Computed values

r²SCAN+rVV10 predicts that monoclinic K2ThNpTe4 (No. 10) has a calculated band gap with spin-orbit coupling of 0.00 eV.
r²SCAN with spin–orbit coupling gives tetragonal Ba4P2O (No. 107) a valence spin splitting of 0.00 meV and a conduction spin splitting of 0.00 meV.